Computed values

- Al2GaInN4 [R3m], (0001) biaxial strain, ε = -2.4%: rSCAN volume 11.4 Å3/atom
- LiKS [P-6m2]: r2SCAN me* 0.37 m₀